{"formula": "Cs2SrCdBr6", "sg": "Fm-3m", "xc": "mBEEF", "average volume per atom [Å³ per atom]": 39.1}
{"formula": "CuIn2", "sg": "Fm-3m", "xc": "r2SCAN-L", "average volume per atom [Å³ per atom]": 21.3}